DFT results

According to ωB97M-V//ωB97X-D3(BJ), gaseous (COF)2 (name: oxalyl fluoride) has a VIE of 12.51 eV, an adiabatic ionization energy of 12.02 eV and an EA (adiabatic) of 1.49 eV.
At the r²SCAN-D4//ωB97X-D3(BJ) level, gaseous SnEtCl (name: chloro(ethyl)tin) (remark: not checked against measurements) shows a VIE of 8.26 eV, an adiabatic ionization energy of 7.89 eV, a vertical first electron affinity of 1.16 eV, an EA (adiabatic) of 1.35 eV and a first VDE of the corresponding monoanion of 1.41 eV.
According to PBE0-D3(BJ)//ωB97X-D3(BJ), gaseous ZnCl(NMe2) (name: chloro(dimethylamido)zinc) (remark: not checked against measurements) has a VIE of 7.95 eV, an adiabatic ionization energy of 7.77 eV, an EA (adiabatic) of 0.63 eV and a first VDE of the corresponding monoanion of 1.85 eV.
At the PBE0-D3(BJ)//ωB97X-D3(BJ) level, gaseous Pd(allyl)H (name: (allyl)hydridopalladium) (remark: not checked against measurements) shows a VIE of 8.28 eV, an adiabatic IP (cation undergoes rearrangement) of 6.72 eV, a vertical first electron affinity of 0.54 eV, an EA (adiabatic) of 0.89 eV and a first VDE of the corresponding monoanion of 1.27 eV.
At the PBE0-D3(BJ)//ωB97X-D3(BJ) level, gaseous Et2S2 (name: diethyl disulfide) shows a VIE of 8.52 eV and an adiabatic ionization energy of 7.68 eV.
At the B2GP-PLYP-D3(BJ)//ωB97X-D3(BJ) level, gaseous MoOF (name: fluorooxomolybdenum) (remark: not checked against measurements) shows a VIE of 8.52 eV, an adiabatic ionization energy of 8.42 eV, a vertical first electron affinity of 1.22 eV, an EA (adiabatic) of 1.29 eV and a first VDE of the corresponding monoanion of 1.31 eV.
At the PBE0-D3(BJ)//ωB97X-D3(BJ) level, gaseous In(C5Me5)Me (name: methyl(pentamethylcyclopentadienyl)indium) (remark: not checked against measurements) shows a VIE of 5.93 eV, an adiabatic ionization energy of 5.39 eV and a vertical first electron affinity of 0.84 eV.
At the PBE0-D3(BJ)//ωB97X-D3(BJ) level, gaseous AsCl2Br (name: bromodichloroarsine) shows a VIE of 10.34 eV.
According to ωB97M-V//ωB97X-D3(BJ), gaseous BCl(OH2) (name: aquachloroboron) (remark: not checked against measurements) has a VIE of 10.50 eV, an adiabatic ionization energy of 7.39 eV and a vertical first electron affinity of 0.07 eV.
At the CCSD(T)//ωB97X-D3(BJ) level, gaseous ZnHCl (name: chlorohydridozinc) (remark: not checked against measurements) shows a VIE of 11.55 eV, an adiabatic ionization energy of 11.33 eV, an EA (adiabatic) of 0.21 eV and a first VDE of the corresponding monoanion of 1.32 eV.
According to ωB97M-V//ωB97X-D3(BJ), gaseous Mo(O)Me (name: methyloxomolybdenum) (remark: not checked against measurements) has a VIE of 7.69 eV, an adiabatic ionization energy of 7.52 eV and a vertical first electron affinity of 1.04 eV.
According to PBE0-D3(BJ)//ωB97X-D3(BJ), gaseous Sn(OAc) (name: (acetato)tin) (remark: not checked against measurements) has a VIE of 6.72 eV, an adiabatic ionization energy of 6.60 eV, a vertical first electron affinity of 0.44 eV, an adiabatic electron affinity (rearranged anion) of 0.85 eV and a vertical electron detachment energy of the rearranged anion of 1.47 eV.